First-principles data

- FePtB (Cmcm, no. 63): r²SCAN crystallographic density Dx 13.32 g/cc, E_compound − E_competing phases 86 meV/atom, cohesive energy 5.72 eV/atom, electronic density of states at the Fermi level N(EF) 0.46 per eV per atom